Calculated properties

The (010) surface plane of Li2Au3Sn [C2/m, no. 12] (8.4 Å film) was studied in LDA (VWN), where its density of states within about 0.2 eV of the Fermi level equals 0.257 states/eV per atom.

A (0001) film of Co (about 14 Å thick) was studied in DFT-PBEsol, where its density of states within about 0.2 eV of the Fermi level equals 0.900 states/eV per atom, its spin polarisation near the Fermi level equals -64.40 % and its largest spin moment on one atom equals 1.742 μB.

A (11-20) film of In2PAs (about 10 Å thick ({110} on the underlying cubic axes)) was studied in DFT-PBE, where its density of states within about 0.2 eV of the Fermi level equals 0.545 states/eV per atom.

Within RPBE, a (111) film of Zr (about 10 Å thick, with Hf for the outermost Zr) is found to have a density of states within about 0.2 eV of the Fermi level of 1.679 states/eV per atom.